{"compound": "Gd2VZnAs2O2", "space_group": "P-4m2", "method": "HSE06", "calculated VBM–CBM gap [eV]": 0.00}